DFT results

aqueous conversion of [WO2(O2)(OH)]⁻ (roughly trigonal bipyramidal, singlet, ligand bound by 2 O) to [WO2(O2)(OH)(H2O)]⁻ (octahedral, singlet, ligand bound by 2 O), balanced by liquid water; ligand, in any protonation state: peroxide
functional: PBE0-D3(BJ)/SMD//B3LYP-D4 with no outer waters
remark: not checked against measurements
standard Gibbs free energy change at 25 °C: 25.6 kJ/mol

aqueous conversion of [Zn(C6H5O7)(H2O)3]⁻ (octahedral, singlet, ligand bound by 1 alcohol OH and 2 carboxyl O, protonated at coordinated alcohol O) to [Zn(C6H5O7)(H2O)4]⁻ (octahedral, singlet, ligand bound by 1 alcohol OH and 1 carboxyl O, protonated at coordinated alcohol O), balanced by liquid water; ligand, in any protonation state: citrate
functional: LC-ωPBE-D3(BJ)/SMD//B3LYP-D4 with no outer waters
remark: not checked against measurements
standard Gibbs free energy change at 25 °C: 26.7 kJ/mol

aqueous-phase transformation of octahedral [TiCl5(H2O)]⁻ (S = 0) into trigonal bipyramidal [TiCl5]⁻ (S = 0), stoichiometry completed with H₂O(l)
functional: r2SCAN-D4/SMD//B3LYP-D4 with no outer waters
remark: not checked against measurements
standard Gibbs free energy change at 25 °C: 15.1 kJ/mol

aqueous conversion of [Cu(C3H4N2)(H2O)2]⁺ (T-shaped, singlet, ligand bound by 1 ring N, protonated at ring N) to [Cu(C3H4N2)(H2O)3]⁺ (seesaw, singlet, ligand bound by 1 ring N, protonated at ring N), balanced by liquid water; ligand, in any protonation state: imidazole
functional: ωB97M-V/SMD//B3LYP-D4 with 12 explicit outer waters and a learned potential's vibrations
remark: not checked against measurements; unsure by about 10 kJ/mol; a structure keeps a stray imaginary mode
standard Gibbs free energy change at 25 °C: 15.0 kJ/mol

aqueous conversion of [Ce(H2PO4)(H2O)7]²⁺ (square antiprismatic, doublet, ligand bound by 1 phosphoryl O, protonated at phosphoryl O ×2) to [Ce(H2PO4)(H2O)8]²⁺ (capped square antiprismatic, doublet, ligand bound by 1 phosphoryl O, protonated at phosphoryl O ×2), balanced by liquid water; ligand, in any protonation state: phosphate
functional: LC-ωPBE-D3(BJ)/SMD//B3LYP-D4 with no outer waters
remark: not checked against measurements
standard Gibbs free energy change at 25 °C: 13.3 kJ/mol

aqueous conversion of [Sn(C3H4N2)(H2O)3]²⁺ (seesaw, singlet, ligand bound by 1 ring N, protonated at ring N) to [Sn(C3H4N2)(H2O)4]²⁺ (square pyramidal, singlet, ligand bound by 1 ring N, protonated at ring N), balanced by liquid water; ligand, in any protonation state: pyrazole
functional: ωB97M-V/SMD//B3LYP-D4 with 12 explicit outer waters and a learned potential's vibrations
remark: not checked against measurements; unsure by about 10 kJ/mol
standard Gibbs free energy change at 25 °C: 9.0 kJ/mol

aqueous conversion of [Y(H2O)8]³⁺ (square antiprismatic, singlet) to [Y(H2O)9]³⁺ (tricapped trigonal prismatic, singlet), stoichiometry completed with H₂O(l)
functional: PBE0-D3(BJ)/SMD//B3LYP-D4 with no outer waters
remark: not checked against measurements
standard Gibbs free energy change at 25 °C: 19.5 kJ/mol

aqueous conversion of [Cu(C2F3O2)(H2O)3] (tetrahedral, singlet, ligand bound by 1 carboxyl O) to [Cu(C2F3O2)(H2O)2] (trigonal planar, singlet, ligand bound by 1 carboxyl O), balanced by liquid water; ligand, in any protonation state: trifluoroacetate
functional: ωB97M-V/SMD//B3LYP-D4 with 12 explicit outer waters and a learned potential's vibrations
remark: not checked against measurements; unsure by about 10 kJ/mol
standard Gibbs free energy change at 25 °C: 5.0 kJ/mol

aqueous conversion of C10H14N2O8²⁻ (singlet, protonated at amine N ×2) to C10H14N2O8²⁻ (singlet, closed by a hydrogen bond from an acidic OH to another of its oxygens, protonated at amine N and carboxyl O), ligand, in any protonation state: ethylenediaminetetraacetate
functional: LC-ωPBE-D3(BJ)/SMD//B3LYP-D4 with no outer waters
remark: not checked against measurements
standard Gibbs free energy change at 25 °C: 6.2 kJ/mol

the aqueous conversion of [TaCl2(OH)4]⁻ (octahedral, singlet) to [TaOCl2(OH)2]⁻ (square pyramidal, singlet), balanced by liquid water
functional: ωB97M-V/SMD//B3LYP-D4 with no outer waters
remark: not checked against measurements
standard Gibbs free energy change at 25 °C: 17.1 kJ/mol

aqueous conversion of [In(C6H4O2)2(H2O)2]⁻ (octahedral, singlet, ligand bound by 4 phenolic O) to [In(C6H4O2)2(H2O)]⁻ (square pyramidal, singlet, ligand bound by 4 phenolic O), balanced by liquid water; ligand, in any protonation state: catecholate
functional: PBE0-D3(BJ)/SMD//B3LYP-D4 with no outer waters
remark: not checked against measurements
standard Gibbs free energy change at 25 °C: 4.0 kJ/mol

the aqueous conversion of [Cr(C2H4O7P2)(H2O)4]⁻ (octahedral, quartet, ligand bound by 2 phosphoryl O, protonated at alcohol O) to [Cr(C2H5O7P2)(OH)(H2O)3]⁻ (octahedral, quartet, ligand bound by 2 phosphoryl O, protonated at alcohol O and phosphoryl O), balanced by liquid water; ligand, in any protonation state: 1-hydroxyethane-1,1-diphosphonate
functional: r2SCAN-D4/SMD//B3LYP-D4 with no outer waters
remark: not checked against measurements
standard Gibbs free energy change at 25 °C: -4.3 kJ/mol

aqueous conversion of [Co(C3H4N2)(OH)(H2O)4]⁺ (octahedral, quartet, ligand bound by 1 ring N, protonated at ring N) to [Co(C3H3N2)(H2O)5]⁺ (octahedral, quartet, ligand bound by 1 ring N), balanced by liquid water; ligand, in any protonation state: pyrazole
functional: ωB97M-V/SMD//B3LYP-D4 with 12 explicit outer waters and a learned potential's vibrations
remark: not checked against measurements; unsure by about 10 kJ/mol
standard Gibbs free energy change at 25 °C: 2.0 kJ/mol

aqueous conversion of [Zr(O2)(OH)2(H2O)2] (trigonal prismatic, singlet, ligand bound by 2 O) to [Zr(HO2)(OH)3(H2O)2] (octahedral, singlet, ligand bound by 1 O, protonated at O), balanced by liquid water; ligand, in any protonation state: peroxide
functional: ωB97M-V/SMD//B3LYP-D4 with 12 explicit outer waters and a learned potential's vibrations
remark: not checked against measurements; unsure by about 10 kJ/mol
standard Gibbs free energy change at 25 °C: 1.0 kJ/mol

aqueous conversion of [Ce(O2)(H2O)6]²⁺ (distorted dodecahedral, singlet, ligand bound by 2 O) to [Ce(O2)(H2O)7]²⁺ (tricapped trigonal prismatic, singlet, ligand bound by 2 O), balanced by liquid water; ligand, in any protonation state: peroxide
functional: PBE0-D3(BJ)/SMD//B3LYP-D4 with no outer waters
remark: not checked against measurements; a structure keeps a stray imaginary mode
standard Gibbs free energy change at 25 °C: 10.4 kJ/mol

aqueous conversion of [Fe(C2H7NO)(H2O)5]³⁺ (octahedral, sextet, ligand bound by 1 alcohol O, protonated at amine N) to [Fe(C2H8NO)(OH)(H2O)4]³⁺ (octahedral, sextet, ligand bound by 1 alcohol OH, protonated at amine N and coordinated alcohol O), balanced by liquid water; ligand, in any protonation state: ethanolamine
functional: r2SCAN-D4/SMD//B3LYP-D4 with no outer waters
remark: not checked against measurements
standard Gibbs free energy change at 25 °C: 10.4 kJ/mol

aqueous conversion of [MoO2(H2PO4)2(H2O)2] (distorted octahedral, singlet, ligand bound by 2 phosphoryl O, protonated at phosphoryl O ×4) to [MoO2(H2PO4)(H3PO4)(OH)(H2O)] (octahedral, singlet, ligand bound by 2 phosphoryl O, protonated at phosphoryl O ×5), balanced by liquid water; ligand, in any protonation state: phosphate
functional: ωB97M-V/SMD//B3LYP-D4 with no outer waters
remark: not checked against measurements
standard Gibbs free energy change at 25 °C: -8.9 kJ/mol

aqueous conversion of [NbO(C2H3O2)(OH)3(H2O)]⁻ (octahedral, singlet, ligand bound by 1 carboxyl O) to [NbO(C2H3O2)(OH)3]⁻ (square pyramidal, singlet, ligand bound by 1 carboxyl O), balanced by liquid water; ligand, in any protonation state: acetate
functional: ωB97M-V/SMD//B3LYP-D4 with 12 explicit outer waters and a learned potential's vibrations
remark: not checked against measurements; unsure by about 10 kJ/mol
standard Gibbs free energy change at 25 °C: 5.0 kJ/mol

aqueous conversion of [Si(C3H2O4)(OH)3]⁻ (trigonal bipyramidal, singlet, ligand bound by 2 carboxyl O) to [Si(C3H2O4)(OH)3]⁻ (tetrahedral, singlet, ligand bound by 1 carboxyl O), ligand, in any protonation state: malonate
functional: LC-ωPBE-D3(BJ)/SMD//B3LYP-D4 with no outer waters
remark: not checked against measurements
standard Gibbs free energy change at 25 °C: 5.9 kJ/mol

aqueous conversion of [Zn(CH3S)(H2O)4]⁺ (distorted trigonal bipyramidal, singlet, ligand bound by 1 thiol S) to [Zn(CH3S)(H2O)5]⁺ (octahedral, singlet, ligand bound by 1 thiol S), balanced by liquid water; ligand, in any protonation state: methanethiolate
functional: PBE0-D3(BJ)/SMD//B3LYP-D4 with no outer waters
remark: not checked against measurements
standard Gibbs free energy change at 25 °C: 10.0 kJ/mol

the aqueous conversion of [Zn(NO3)(OH)(H2O)3] (distorted octahedral, singlet, ligand bound by 2 O) to [Zn(NO3)(OH)(H2O)4] (octahedral, singlet, ligand bound by 1 O), balanced by liquid water; ligand, in any protonation state: nitrate
functional: ωB97M-V/SMD//B3LYP-D4 with no outer waters
remark: not checked against measurements
standard Gibbs free energy change at 25 °C: 8.7 kJ/mol

the aqueous conversion of [Cu(C2O4)(H2O)]⁻ (distorted T-shaped, singlet, ligand bound by 2 carboxyl O) to [Cu(C2O4)(H2O)2]⁻ (T-shaped, singlet, ligand bound by 1 carboxyl O), balanced by liquid water; ligand, in any protonation state: oxalate
functional: r2SCAN-D4/SMD//B3LYP-D4 with no outer waters
remark: not checked against measurements
standard Gibbs free energy change at 25 °C: 17.6 kJ/mol

aqueous conversion of [Zn(C6H5O3)(H2O)4]⁺ (octahedral, singlet, ligand bound by 1 carbonyl O and 1 phenolic O) to [Zn(C6H5O3)(H2O)2]⁺ (tetrahedral, singlet, ligand bound by 1 carbonyl O and 1 phenolic O), balanced by liquid water; ligand, in any protonation state: maltolate
functional: r2SCAN-D4/SMD//B3LYP-D4 with no outer waters
remark: not checked against measurements
standard Gibbs free energy change at 25 °C: 26.9 kJ/mol

aqueous conversion of [Hg(C2H7NO)(H2O)3]²⁺ (square pyramidal, singlet, ligand bound by 1 alcohol OH and 1 amine N, protonated at coordinated alcohol O) to [Hg(C2H7NO)(H2O)3]²⁺ (seesaw, singlet, ligand bound by 1 amine N, protonated at alcohol O), ligand, in any protonation state: ethanolamine
functional: ωB97M-V/SMD//B3LYP-D4 with 12 explicit outer waters and a learned potential's vibrations
remark: not checked against measurements; unsure by about 10 kJ/mol
standard Gibbs free energy change at 25 °C: 13.0 kJ/mol